r2SCAN+rVV10//rev-vdW-DF2 run on H-transfer step from adsorbed SiHCl₂ to the Rh(100) surface, SiHCl₂* → SiCl₂* + H* (remark: the same calculation in rev-vdW-DF2 missed its lab check; the saddle is mainly another motion than the bond's breaking) finished: activation barrier from the adsorbed reactant = 0.17 eV
RPBE//rev-vdW-DF2 run on the reaction CH3OH* → CH3O* + H* on Ru(10-15) precovered with 1.2 dmpd per nm², 1.69 nm² cell, dmpd: 2,4-dimethylpentadienyl finished: activation barrier from the adsorbed reactant = 0.62 eV, reverse activation barrier from the separately adsorbed products = 1.30 eV